compound  symmetry  system  theory  result
D022 niobium trialuminide  -  -  DFT-r2SCAN  mean phonon frequency 266 cm-1; Debye temperature of the mean phonon frequency 509 K; widest phonon gap 0 cm-1; zero point energy 49.4 meV/atom; isochoric specific heat at 298 K 0.497 J/(g K)
hexagonal barium zirconium iridium oxide (Ba₃ZrIr₂O₉)  P6₃/mmc  calculated at 300 K  DFT-r2SCAN  cubic forces at classical thermal displacements percent of harmonic 16; four phonon percent of heat carrying phonons scattering 6; tunnelling percent of conductivity 7
monoclinic AgGeO₅As  C2/c  -  DFT-r2SCAN  highest phonon frequency 910 cm-1; mean phonon frequency 377 cm-1; Debye temperature of the mean phonon frequency 724 K; widest phonon gap 122 cm-1; zero point energy 70.1 meV/atom; isochoric specific heat at 298 K 0.443 J/(g K)
Sr3AlAs3  Cmce  Sr 3d5/2 core level  DFT-HSE06  binding energy from the valence band top 131.81 eV
MgPd5Zn2  I4/mmm  -  DFT-r2SCAN  resistivity at 300 K 7 μΩ cm
tetragonal Fe₂Na₂OSe₂  I4/mmm  calculated at 300 K  DFT-r2SCAN  lattice thermal conductivity 3.2 W/(m K); isotopically pure lattice thermal conductivity 3.2 W/(m K); lattice thermal conductivity in 100 nm grains 2.5 W/(m K); lattice thermal diffusivity 1.4 mm²/s; isochoric heat capacity 2.21 MJ/(m³ K); heat capacity weighted anharmonic linewidth percent of frequency 2.5
orthorhombic Al₅As₃Se₃  Pmm2  -  DFT-r2SCAN  strongest infrared line 360 cm-1; strongest infrared line's intensity 789 km/mol; total infrared intensity 3912 km/mol; highest polar longitudinal frequency 430 cm-1
monoclinic silver scandium fluoride (Ag₅ScF₈)  C2  -  DFT-r2SCAN  refractive indices for light polarised (along b) 1.758; refractive indices for light polarised (at θ = 1° from z and φ = 0° from x) 1.767; refractive indices for light polarised (along a) 1.826
rhombohedral thallium neodymium sulfide (TlNdS₂)  R-3m  positive charge carriers (holes)  DFT-HSE06  highest power factor over relaxation time (300 K) 2.5 ×10¹⁰ W/(m K² s); highest power factor over relaxation time (600 K) 6.9 ×10¹⁰ W/(m K² s); highest power factor over relaxation time (900 K) 15 ×10¹⁰ W/(m K² s)
monoclinic lanthanum silver oxide (LaAg₂O₄)  C2/c  calculated at 600 K  DFT-r2SCAN  lattice thermal conductivity within one 100 nm grain (a) 3.8 W/(m K); lattice thermal conductivity within one 100 nm grain (b) 4.0 W/(m K); lattice thermal conductivity within one 100 nm grain (c) 3.7 W/(m K)
rhombohedral AgLaTeS  R-3m  positive charge carriers (holes)  r2SCAN + SOC  Seebeck coefficient at 300 K (doping 1e+18 per cm³) 499 μV/K; Seebeck coefficient at 300 K (doping 1e+19 per cm³) 302 μV/K; Seebeck coefficient at 300 K (doping 1e+20 per cm³) 119 μV/K; Seebeck coefficient at 300 K (doping 1e+21 per cm³) 43 μV/K
orthorhombic ordered Mg₀.₅Zn₀.₅Se  Pmc2₁  electrons in the conduction band  HSE06 + SOC  Seebeck coefficient at 600 K (doping 1e+18 per cm³) -362 μV/K; Seebeck coefficient at 600 K (doping 1e+19 per cm³) -176 μV/K; Seebeck coefficient at 600 K (doping 1e+20 per cm³) -54 μV/K